ωB97M-V/C-PCM//B3LYP-D4 predicts that the aqueous reaction H8F2O5Si5 (SMILES F[Si]1(F)O[SiH2]O[SiH2]O[SiH2]O[SiH2]O1) + H2O → SiF2(OH)(OSiH2OSiH2OSiH2OSiH2OH) (1 M undissociated species in pure water, implicit solvent only) (remark: checked against only a few measurements) has a ΔG of reaction (25 °C) of 23.0 kJ/mol. LC-ωPBE-D3(BJ)/SMD//B3LYP-D4 predicts that the solution-phase process HF + [B(OH)4]⁻ → H2O + [BF(OH)3]⁻ (solvent: water) (1 M undissociated species in pure water, implicit solvent only) (remark: ωB97M-V favors borates' fluorination far too much, to judge by measurements; the continuum hydrates HF too weakly) has a ΔG of reaction (25 °C) of -56.6 kJ/mol. LC-ωPBE-D3(BJ)/SMD//B3LYP-D4 gives the aqueous reaction H3PO4 + Si(OH)3(OSi(OH)2(OSi(OH)3)) → Si(OH)2(OSi(OH)3)(OP(O)(OH)2) + Si(OH)4 (undissociated molecules at 1 mol/L in pure water, no explicit solvent) (remark: checked against only a few measurements) a ΔG of reaction (25 °C) of -1.1 kJ/mol. LC-ωPBE-D3(BJ)/SMD//B3LYP-D4 gives HF + Te(GeH3)(GeH2OH) → TeH(GeH3) + GeH2F(OH) (in water) (1 M undissociated species in pure water, implicit solvent only) (remark: checked against only a few measurements; the continuum hydrates HF too weakly) a ΔG of reaction (25 °C) of -10.7 kJ/mol. PBE0-D3(BJ)/SMD//B3LYP-D4 predicts that Si(OH)2(NH2)(OSiH3) + H2O → Si(OH)3(NH2) + SiH3(OH) (in water) (1 M undissociated species in pure water, implicit solvent only) (remark: checked against only a few measurements) has a ΔG of reaction (25 °C) of 5.5 kJ/mol. DLPNO-CCSD(T)/CBS//B3LYP-D4 plus ωB97M-V/SMD solvation predicts that HBr + Ga(OH)2(AsH2)(H2O) → AsH3 + GaBr(OH)2(H2O) (in water) (1 M undissociated species in pure water, implicit solvent only) (remark: checked against only a few measurements) has a ΔG of reaction (25 °C) of -72.8 kJ/mol. ωB97M-V/C-PCM//B3LYP-D4 predicts that the aqueous reaction HF + SiH(GeH3)(SiH3)2 → SiF(GeH3)(SiH3)2 + H2 (undissociated molecules at 1 mol/L in pure water, no explicit solvent) (remark: checked against only a few measurements) has a ΔG of reaction (25 °C) of -71.0 kJ/mol. PBE0-D3(BJ)/SMD//B3LYP-D4 predicts that Si(OH)2(NH2)2 + H2O → NH3 + Si(OH)3(NH2) (in water) (1 M undissociated species in pure water, implicit solvent only) (remark: checked against only a few measurements) has a ΔG of reaction (25 °C) of -45.5 kJ/mol. ωB97M-V/C-PCM//B3LYP-D4 predicts that Si(OH)3(CH3) + HF → SiF(OH)2(CH3) + H2O (in water) (1 M undissociated species in pure water, implicit solvent only) (remark: checked against only a few measurements) has a ΔG of reaction (25 °C) of -36.9 kJ/mol. LC-ωPBE-D3(BJ)/SMD//B3LYP-D4 predicts that the aqueous reaction HCl + GaCl2(SbH2)(H2O) → GaCl3(H2O) + SbH3 (undissociated molecules at 1 mol/L in pure water, no explicit solvent) (remark: checked against only a few measurements) has a ΔG of reaction (25 °C) of -50.4 kJ/mol. ωB97M-V/C-PCM//B3LYP-D4 predicts that H2O2 + Si2H6 → H2O + SiH2(OH)(SiH3) (in water) (1 M undissociated species in pure water, implicit solvent only) (remark: checked against only a few measurements) has a ΔG of reaction (25 °C) of -403.6 kJ/mol. ωB97M-V/C-PCM//B3LYP-D4 gives CH3C(O)OOH + SiHF(OH)2 → CH3COOH + SiF(OH)3 (in water) (1 M undissociated species in pure water, implicit solvent only) (remark: checked against only a few measurements) a ΔG of reaction (25 °C) of -443.3 kJ/mol.